orthorhombic barium copper phosphide Ba₂Cu₃P₄ (Ibam), structure optimized with r2SCAN, axes chosen so that b > a > c / r²SCAN / product of bulk resistivity and electron mean free path for current along a, with constant mean free path 23.6 ×10⁻¹⁶ Ω m² / product of bulk resistivity and electron mean free path for current along b, with constant mean free path 39.2 ×10⁻¹⁶ Ω m² / ρλ along the c axis at constant λ 29.1 ×10⁻¹⁶ Ω m² / resistivity-mean free path product ρλ in the constant-λ approximation (from the orientationally averaged conductivity) 29.4 ×10⁻¹⁶ Ω m²
reaction Al(CH3CH(CH2)CH3)3* → Al(CH3CH(CH2)CH3)2* + CH3CH(CH2)CH3* on Al-terminated θ-CuAl2(001) / optB88-vdW//rev-vdW-DF2 (remark: this method puts whole depositions too far uphill) / ΔEr (each adsorbed species calculated separately) -0.27 eV
Si(100)-(2×1), with one Cl on each dimer atom, etch step (*Si)2(*SiCl)SnCl + HCl(g) → (*Si)(*SiCl)SnCl2 + *SiH (HCl breaking the Sn-Si back bond; Sn in place of the reacting Si atom), 1.18 nm² cell / r²SCAN+rVV10 (remark: its k-points omit Γ, so the gap may be too wide) / calculated Eg of the thin slab before reaction, surface states included 1.48 eV / calculated thin-slab band gap including surface states at the transition state 1.34 eV / calculated band gap of the thin slab with adsorbed products, including surface states 1.56 eV
gaseous GeH2(NHMe2), name: (dimethylamine)dihydridogermanium / B2GP-PLYP-D3(BJ)//ωB97X-D3(BJ) (remark: not checked against measurements) / vertical IE 7.65 eV / first adiabatic ionization energy 6.98 eV / EA (adiabatic, anion made up of loosely associated fragments) 0.09 eV / vertical detachment energy of the anion (weakly bound fragments) 1.31 eV